Computed values

| compound | system | method | remark | frequency of resonant phonon scattering [THz] |
|---|---|---|---|---|
| 3C-silicon carbide | Cu replacing C, q = +3, Cu displaced from the lattice site on relaxation, similar to a vacancy–interstitial complex | HSE06 (partly with r2SCAN force constants) + T-matrix | not checked against measurements; the defect's scattering is probably a little low; a weak resonance can come from the cell's size; from a small supercell, whose images affect the defect strongly | 3.8 |